Simulation summary

Nb2Mn [I4/mcm, tetragonal] by PBEsol → average volume per atom 15.5 Å³ per atom
Au2Cu [I4/mcm] by LDA → average volume per atom 15.2 Å³ per atom
SrS2 [I4/mcm, tetragonal] by PBEsol → average volume per atom 23.1 Å³ per atom
Hg3S2Se [Immm, orthorhombic] by r2SCAN → average volume per atom 21.9 Å³ per atom
W5Mo4 [I4/mmm, tetragonal] by optPBE-vdW → average volume per atom 16.1 Å³ per atom
ordered AlP0.5Sb0.5 [P3m1, trigonal], at 1 GPa by PET-MAD-S 1.6 (machine-learned potential) → average volume per atom 24.4 Å³ per atom
Pt2SeS [Fmmm] by PET-OMAD-S (machine-learned potential) → average volume per atom 19.8 Å³ per atom
CaMg3Rh4N4 [I4/mmm, tetragonal] by HSEsol → average volume per atom 12.9 Å³ per atom